Simulation summary

Within PBE0@PBE, a (010)-oriented surface of orthorhombic GaAlAs2 in Pmc21 (13.8 Å thick layer) is found to have an E_vac − E_CBM of 3.28 eV.